With LDA, we obtain for PdNiInSb (space group P4mm) (remark: doubtful: it includes the strain energy of another functional's geometry) a ΔEf of -0.17 eV/atom. Calculations on Fe₂Ni₉Ge (space group P4/mmm) with PBEsol yield a calculated band gap of 0.00 eV. With MACE-MPA-0 (machine-learned potential), we obtain for In4BAs3Sb2 (space group Cm) (remark: without LO-TO splitting) a highest Γ-point phonon frequency of 456 cm^-1. With r²SCAN+rVV10, we obtain for FeCu₃ (space group I4/mmm) (on the lattice of FeIr3) a calculated band gap of 0.00 eV. Calculations on Cd2Hg2Se3S (space group Pm) with MVS yield a calculated band gap of 1.16 eV. Calculations on YPt₂Ni (space group P4/mmm) with MS2 yield a D(E) averaged from about 0.2 eV below to about 0.2 eV above EF of 0.572 states/eV per atom, an average vF of 3.592 10⁵ m/s, a spin polarisation in the vicinity of the Fermi level of -66.49 % and a max. atomic spin moment ms of 0.529 μ_B. Calculations on In₇P₅As₂ (space group I4̄m2) with HSE06 yield a calculated direct gap Eg,dir of 1.058 eV. Calculations on La2Mn2Al2C (space group C2/m) with MS0 yield a D(E) averaged from about 0.2 eV below to about 0.2 eV above EF of 0.631 states/eV per atom, a spin polarisation in the vicinity of the Fermi level of 29.70 % and a max. atomic spin moment ms of 3.471 μ_B. Calculations on Zr₂VReGe₂ (space group P4̄m2) with PBEsol yield a volumetric mass density of 9.406 g/cm³, a mean nearest-neighbour distance of 2.651 angstrom, an a of 3.733 angstrom, a lattice parameter c of 7.157 angstrom and a Re-site bond length averaged over the 8 nearest neighbours of 2.626 angstrom. Calculations on ordered AlAs₀.₈Sb₀.₂ (space group I4̄) with PBEsol yield a ΔEf of -0.36 eV/atom. With AM05, we obtain for Fe₆AlSn (space group P4/mmm) (remark: doubtful: it includes the strain energy of another functional's geometry) a ΔEf of -0.05 eV/atom. With LDA, we obtain for Rb₂LiInH₆ (space group Fm3̄m) (remark: doubtful: it includes the strain energy of another functional's geometry) a ΔEf of -0.27 eV/atom.